Calculated properties

SiH2(NHtBu)2 adsorbed on a free monolayer of h-BN (associative (non-dissociative) adsorption at 0.74 nm⁻²) was studied in r²SCAN+rVV10, where its shortest adsorbate-surface H(ads)···B(surf) contact (non-bonded) equals 2.67 Å and its largest Δd(Si-N) on adsorption equals -0.011 Å.